First-principles data

r²SCAN+rVV10 gives MgHgSe2 (P-4m2) a magnetic moment per atom of 0.0 Bohr magnetons per atom.

r²SCAN predicts that CrGaO3 (R32, rhombohedral) has a volume per atom of 10 Å³ per atom.

r²SCAN predicts that the (02-21) surface of BiN27Sc18Y8 (P-3m1, trigonal) has a surface energy per unit area of 1.5 J/m2.

r²SCAN predicts that C2RhTi3 (P63/mmc, hexagonal) has a formation enthalpy of -0.9 eV atom⁻¹.

Experiment gives NbO2 (I41/a) a density of 5.9 g/cm³ (single crystal, 293 K). Experiment gives NbO2 (tetragonal, I41/a) a cohesive energy of 6.9272 eV per atom (0 K). r²SCAN predicts that NbO2 (niobium dioxide) (P21/c, monoclinic) has a density of 5.90 g/cm^3 and an E_coh of 6.83 eV atom⁻¹.

r²SCAN+rVV10 predicts that Ge2STe2 (Fdd2, orthorhombic) has a K0 of 14 GPa.

HSE06 gives GdFeO3-type NaO3Pa a calculated minimum direct band gap of 5.10 eV.

r²SCAN predicts that the (100) surface of RuTaO4 (I41md) has a surface energy per unit area of 1.2 J/m2.

r²SCAN+rVV10 gives As3Cd2NPb2 (C2, monoclinic) a rigidity modulus of 21 GPa and a Young's modulus of 57 GPa.

r²SCAN+rVV10 predicts that HoLiS2 (R-3m, rhombohedral) has a rigidity modulus of 35 GPa and a Young's modulus of 87 GPa.

r²SCAN predicts that the (11-26) surface of N4O2Zr9 (P-3c1, trigonal) has a surface energy per unit area of 2.1 J/m2.

r²SCAN gives Dy6S4Tl (C2/m, monoclinic) a K0 of 78 GPa.